ZnO (zinc(II) oxide), point defect Pt_{Zn}, charge +2, spin 1, about C3v symmetry, nucleus: O with 1 Pt at 2.01 Å and 3 Zn at 2.02 to 2.07 Å, 2.01 Å from the atom with the most spin, mean of 3 alike / DD-PBE0 on HSE06 geometries (remark: the ground state is unsure) / ¹⁷O isotropic hyperfine coupling constant -27.2 MHz / A_dip(¹⁷O) (A∥ = A_iso + 2A_dip) 11.7 MHz / quadrupolar coupling constant χ of oxygen-17 -5.77 MHz / net unpaired spin inside the atomic Voronoi polyhedron 0.277 electrons
Si(100)-(2×1):H with one H per dimer atom, reaction Ru(tmm)(CO)3 → Ru(tmm)(CO)2* + CO (Ru(tmm)(CO)3 = tricarbonyl(trimethylenemethane)ruthenium), 1.18 nm² cell / HSE06-D3(BJ)//r2SCAN+rVV10 (remark: not checked against measurements) / energy of the adsorbed products relative to the separated reactants 0.12 eV / reaction energy between isolated reactants and isolated products 0.35 eV / energy of desorption of the volatile product 0.23 eV
the aqueous cleavage of the Si-N bond of Si(NHSiH3)2F-NHSiH3 (a cluster model of silicon nitride) by water (helped by ethylenediamine), 3 further explicit waters, etchant at 1 mol/L, associative path / ωB97M-V/C-PCM//B3LYP-D4 (remark: this method missed its lab check; the change with temperature is unreliable; ωB97M-V's Si-N barriers are far below those from measured etch rates) / decadic logarithm of the Eyring–Polanyi rate per bond in s⁻¹ at 80 °C with etchant at 1 mol dm⁻³ 4.2
m-hafnium dioxide, Ti_{Hf}-N_{O}, charge +2, at a 3-fold site of O, C1 symmetry, local vibrational mode: the only one, mainly a stretch of O-N / RPBE at r2SCAN's lattice (remark: its lab check passed, but had no case like this) / wave number within the harmonic approximation 979 cm⁻¹
gas-phase dissociative ionization e⁻ + Ti(C5Me5)(OMe)2 → Ti(OMe)2⁺ + C5Me5 + 2 e⁻ / ωB97M-V//ωB97X-D3(BJ) (remark: not checked against measurements) / minimum energy thermochemically required for the reaction at 0 K 10.24 eV
Ru (ruthenium metal) (P63/mmc), unsupported (0001) film with a thickness of 1.07 nm, made, 5 atomic layers, with 7.9 N atoms/nm² adsorbed in an ordered layer on the top face / r²SCAN / optimized spacing between layers 1 and 2, counted from the top surface 2.130 Å / optimized spacing between layers 2 and 3, counted from the top surface 2.171 Å / optimized spacing between layers 3 and 4, counted from the top surface 2.130 Å
gas-phase dissociative ionization e⁻ + Zn(OEt) → Zn + OEt⁺ (rearranged) + 2 e⁻ / B2GP-PLYP-D3(BJ)//ωB97X-D3(BJ) (remark: not checked against measurements) / minimum energy thermochemically required for the reaction at 0 K 7.49 eV
gaseous HfF2(NH2)⁻, singlet, anion of: amidodifluorohafnium / ωB97X-D3(BJ) / r(Hf-F) (center to ligand) 1.956 Å / interatomic distance d(Hf-N) 2.073 Å / F-Hf-F bond angle 117 ° / angle F-Hf-N 121 °
half-Heusler NiZnSb, r2SCAN structure / r²SCAN / specific Sharvin conductance, (001) plane 0.753 ×10¹⁵ S/m² / specific Sharvin conductance, (110) plane 0.741 ×10¹⁵ S/m² / specific Sharvin conductance, (111) plane 0.783 ×10¹⁵ S/m²
tetragonal perovskite barium titanium oxide, point defect As_{Ti}, with the pure elements as reservoirs / r2SCAN with HSE06 band edges (remark: the perfect host is probably unstable at 0 K; not checked against measurements) / formation energy with the Fermi level at midgap 6.11 eV / thermodynamically stable charge state at EF = E_VBM + Eg/2 1 e
amorphous Si3N4 surface with 4.3 NH2 and 4.3 NH groups per nm², surface N atom (bonded to 2 H, and to C of the adsorbate; 0.9 Å above the adsorbate-free surface's top heavy atom) beside reacted CO2 (turned into CH2NO2 (with NH2 from the slab, on Si)), coverage 0.86 per nm² / HSE06 ΔSCF on r2SCAN+rVV10 geometries (remark: its lab check passed, but had no case like this; one small patch, and a learned potential made the glass; the surface is metastable, as it has a lower form; other products may be lower) / N 1s XPS peak position on a binding-energy scale zeroed at the adsorbate-free surface's vacuum level and calibrated with one measured line 405.00 eV / N 1s BE shift from the substrate signal 3.93 eV
amorphous SiO2 with 4.1 OH/nm², reaction O-H* + SiH(NMe2)3 → O-Si(NMe2)3* + H2 (SiH(NMe2)3 = tris(dimethylamino)silane), 1.45 nm² cell / r2SCAN+rVV10 (remark: one patch of a glass that a learned potential made; the slab has a lower form) / length of the new Si-O bond in the product 1.70 Å / length of the new H-O bond in the product 0.98 Å